{"formula": "Sc2HfAs2", "sg": "No. 127", "xc": "r2SCAN", "ωp [eV]": 2.52, "rms Fermi velocity ⟨v_F²⟩^(1/2) [×10⁵ m/s]": 3.21, "resistivity–mean free path product (ρλ) [×10⁻¹⁶ Ω m²]": 26.2, "smallest intraband plasma frequency [eV]": 2.25, "ħω_p (max) [eV]": 2.97, "ρλ product along the best axis [×10⁻¹⁶ Ω m²]": 18.1}
{"formula": "Sr2CaCu2O4Cl2", "sg": "No. 139", "xc": "r²SCAN+U", "net spin moment [μB/atom]": 0.0}
{"formula": "SrB2H6", "sg": "No. 160", "xc": "r²SCAN+SOC", "SOC-induced valence-band spin splitting [meV]": 0.00, "spin-orbit-induced spin splitting in the conduction band [meV]": 25}
{"formula": "MgIrGa4", "sg": "No. 12", "xc": "r2SCAN", "interband ε2 averaged over 800–2500 nm": 34}
{"formula": "Y3RuSn2", "sg": "No. 62", "xc": "r2SCAN", "4d orbital population per Y atom (occupied states)": 2.0, "occupied Y 4d band centre relative to EF [eV]": -1.77, "4d orbital population per Ru atom (occupied states)": 7.5, "occupied Ru 4d band centre relative to EF [eV]": -1.79, "5s orbital population per Sn atom (occupied states)": 1.3, "occupied Sn 5s band centre relative to EF [eV]": -7.48}
{"formula": "BiInO2", "sg": "No. 194", "xc": "r2SCAN", "ωp [eV]": 6.46, "rms Fermi velocity ⟨v_F²⟩^(1/2) [×10⁵ m/s]": 14.3, "resistivity–mean free path product (ρλ) [×10⁻¹⁶ Ω m²]": 17.2, "smallest intraband plasma frequency [eV]": 2.74, "ħω_p (max) [eV]": 7.67, "ρλ product along the best axis [×10⁻¹⁶ Ω m²]": 12.5}
{"formula": "Sc3TlB", "sg": "No. 221", "xc": "r2SCAN", "2p orbital population per B atom (occupied states)": 2.8, "occupied B 2p band centre relative to EF [eV]": -1.25}
{"formula": "Zr2Ta3Rh", "sg": "No. 194", "xc": "r2SCAN", "unscreened free-electron (Drude) plasma energy [eV]": 3.38, "minimum unscreened plasma energy over polarizations [eV]": 3.21, "energy of the lowest plasmon mode [eV]": 9.24, "Q_LSP (−ε′/ε″) at 633 nm": 0.15, "solar-weighted absorptance of an optically thick sample [%]": 39, "luminous transmittance T_lum for a 10 nm thin film [%]": 19}
{"formula": "Sc4AsP3", "sg": "Cmmm", "xc": "r2SCAN", "average Bader volume per Sc atom [Å^3]": 10.7, "average Bader volume per As atom [Å^3]": 28.6, "average Bader volume per P atom [Å^3]": 27.5}
{"formula": "C12H8MnN2Se3Sn", "sg": "P-1", "xc": "r²SCAN+rVV10", "absolute local spin moment on Mn including SOC [Bohr magnetons]": 4.10}
{"formula": "BaHgMnBr4", "sg": "P21/m", "xc": "r²SCAN+U+rVV10", "hole density-of-states effective mass [m_e]": 6.6, "valence-band effective DOS at 300 K [per cm³]": 4.2e+20, "separation of the two highest valence bands in the VBM spin channel [eV]": 0.00}
{"formula": "Pt5GaSn", "sg": "No. 123", "xc": "r2SCAN", "DOS at the Fermi level (SOC included) [per eV per atom]": 0.48}
{"formula": "Ce3Pm4YN8", "sg": "No. 166", "xc": "r2SCAN", "V/N [Å³ per atom]": 16}
{"formula": "Ru2TiIn", "sg": "No. 123", "xc": "r2SCAN", "5p orbital population per In atom (occupied states)": 2.1, "occupied In 5p band centre relative to EF [eV]": -3.38}
{"formula": "Ta5Mo", "sg": "No. 12", "xc": "r2SCAN", "density of states at the Fermi level [per eV per atom]": 1.05}
{"formula": "CrBON", "sg": "No. 26", "xc": "r2SCAN", "ΔHf [eV/atom]": -1.2}
{"formula": "YCuAgSi2", "sg": "No. 119", "xc": "r2SCAN", "ΔHf [eV/atom]": -0.5}
{"formula": "Mo4GaAlC2", "sg": "No. 187", "xc": "r2SCAN", "reflectance trough wavelength [nm]": 490, "reflectivity at the dip [%]": 36}
{"formula": "Hf5MnCo4", "sg": "No. 123", "xc": "r2SCAN", "bulk elastic modulus [GPa]": 156}
{"formula": "Ca2ScGaTe5", "sg": "No. 36", "xc": "r²SCAN+rVV10 shifted to the HSE06 gap", "refractive index along the a axis at 589 nm": 3.40, "RI at 589 nm (along b)": 3.35, "refractive index nc at 589 nm": 3.49}
{"formula": "NiCu4Au2", "sg": "I4/mmm", "xc": "r2SCAN", "ωp [eV]": 5.82, "rms Fermi velocity ⟨v_F²⟩^(1/2) [×10⁵ m/s]": 6.81, "resistivity–mean free path product (ρλ) [×10⁻¹⁶ Ω m²]": 10.4, "smallest intraband plasma frequency [eV]": 5.68, "ħω_p (max) [eV]": 6.08, "ρλ product along the best axis [×10⁻¹⁶ Ω m²]": 9.89}
{"formula": "Ti3MoGa4", "sg": "No. 31", "xc": "r2SCAN", "3d orbital population per Ti atom (occupied states)": 2.9, "occupied Ti 3d band centre relative to EF [eV]": -1.60, "4d orbital population per Mo atom (occupied states)": 5.4, "occupied Mo 4d band centre relative to EF [eV]": -2.19, "4s orbital population per Ga atom (occupied states)": 1.1, "occupied Ga 4s band centre relative to EF [eV]": -7.02}
{"formula": "SrLaPS", "sg": "No. 160", "xc": "r²SCAN+rVV10", "occupied S 3p band centre relative to the VBM [eV]": -2.47}
{"formula": "Li3Co3CrO8", "sg": "No. 12", "xc": "HSE06", "largest sphere-integrated Cr moment magnitude [Bohr magnetons]": 1.72}
{"formula": "Tc(HF2)F4", "sg": "No. 2", "xc": "r²SCAN+rVV10", "CBM effective mass [m_e]": 30.00}
{"formula": "Ba4Ag2Mn2O2(AsO3)(AsO4)3", "sg": "No. 1", "xc": "r²SCAN+U", "average Bader volume per Ag atom [Å^3]": 19.1, "average Bader volume per Ba atom [Å^3]": 24.6, "average Bader volume per Mn atom [Å^3]": 7.9, "average Bader volume per As atom [Å^3]": 10.4, "average Bader volume per O atom [Å^3]": 14.5}
{"formula": "C26H24N2O6", "sg": "No. 2", "xc": "r²SCAN+rVV10 shifted to the HSE06 gap", "long-wavelength limit of the optical refractive index n∞": 1.87, "ion-clamped dielectric constant": 3.50, "refractive index at 589 nm": 1.97, "long-wavelength birefringence": 0.453, "refractive-index anisotropy at 589 nm": 0.551, "direct optical absorption onset E_onset at 1 μm⁻¹ [eV]": 3.04}
{"formula": "LaMgRu2Ge2", "sg": "No. 99", "xc": "r2SCAN", "ε″ (interband, 0.5 eV)": 1.4, "ε″ (interband, 0.75 eV)": 0.87, "ε″ (interband, 1 eV)": 12, "ε″ (interband, 1.25 eV)": 19, "ε″ (interband, 1.5 eV)": 23, "ε″ (interband, 2 eV)": 18}
{"formula": "Fe2GeO5", "sg": "No. 63", "xc": "r²SCAN+U", "bandgap pressure coefficient αP [meV/GPa]": 4.5, "calculated band gap volume deformation potential [eV]": -0.89, "calculated derivative of the smallest direct gap with respect to ln V [eV]": -0.46, "d ln μ/d ln V of the magnetic moment μ": 0.10, "incompressibility K [GPa]": 196}
{"formula": "BaLa2PdO5", "sg": "No. 127", "xc": "r2SCAN", "⟨q_Bader⟩(Ba) [e]": 1.56, "⟨q_Bader⟩(La) [e]": 2.08, "⟨q_Bader⟩(Pd) [e]": 0.73, "⟨q_Bader⟩(O) [e]": -1.29}
{"formula": "KSmSiSe4", "sg": "No. 4", "xc": "r²SCAN+rVV10", "hole effective mass along the b axis [m_e]": 0.33, "hole effective mass at 4° from the a* axis [m_e]": 5.2, "hole effective mass at 4 degrees from the crystallographic c direction [m_e]": 10}
{"formula": "Ba2AuP3", "sg": "No. 14", "xc": "r²SCAN+SOC", "SOC-induced valence-band spin splitting [meV]": 0.00, "linear-in-k valence-band spin-splitting parameter [eV Å]": 0.00, "spin-orbit-induced spin splitting in the conduction band [meV]": 0.00, "coefficient α of the linear-in-k spin splitting in the conduction band [eV Å]": 0.00}